Computed values

Within DFT-PBEsol, monoclinic In2Al3Ga5N10 in Pm, No. 6 is found to have a mean Al–neighbor distance (6 nearest neighbors) of 2.092 Å and a mean Ga–neighbor distance (6 nearest neighbors) of 2.109 Å.
The (11-20) surface plane of hexagonal SiPb in P6_3mc, No. 186 (t_film = 8.8 Å) was studied in DFT-PBE, where its mean nearest-neighbor separation equals 2.697 Å, its height difference between the highest and lowest nuclei in the film equals 7.188 Å and its shortest interatomic distance equals 2.684 Å.
Ga replacing Sn (Ga_Sn) in monoclinic SnMgO2 in P2_1/m, No. 11 (1 of 8 replaced) was studied in WC, where its calculated widest gap in the density of states around EF equals 0.525 eV and its calculated electronic gap between occupied and empty levels equals 0.525 eV.
The (11-20) surface of NiAgIn in P3m1 (4.4 Å film) was studied in DFT-r2SCAN, where its average DOS within approximately ±0.2 eV of the Fermi level equals 0.607 states/eV per atom.
Within rev-vdW-DF2, the (100) surface plane of tetragonal NaGa4 in I4/mmm, No. 139 (t_film = 8.4 Å) (remark: doubtful: it includes the strain energy of another functional's geometry) is found to have a surface formation energy of 0.67 J m-2.
Li replacing Hg (Li_Hg) in trigonal HgZnS2 in P3m1, No. 156 (1 of 9 replaced) was studied in DFT-PBEsol (remark: doubtful), where its substitution energy E_sub equals -1.38 eV.
Within PBE+D3(BJ), a sheet of GeCr2SiTe6 in R3 (2 layers) is found to have a largest on-site spin moment of 3.025 Bohr magnetons.
The (11-20) surface plane of trigonal YLuO3 in P-3m1, No. 164 (t_film = 5.4 Å) was studied in DFT-PBE, where its CBM depth below vacuum equals 1.85 eV.
cubic GdLi in Pm-3m, No. 221 was studied in PW91, where its magnetic moment per atom equals 4.14 μB per atom.
The (11-20) surface plane of ferroelectric LiNbO3 in R3c, No. 161 (t_film = 7.8 Å) was studied in WC, where its VBM depth below vacuum equals 7.13 eV.
The (010) surface plane of monoclinic Bi4AsTe4I in C2/m, No. 12 (t_film = 4.3 Å) was studied in DFT (LDA) (remark: doubtful: it includes the strain energy of another functional's geometry), where its surface formation energy equals 0.33 J m-2.
orthorhombic Li2AgAu5 in C222, No. 21 was studied in MACE-MPA-0 (machine-learned potential), where its E_form equals -0.34 eV per atom.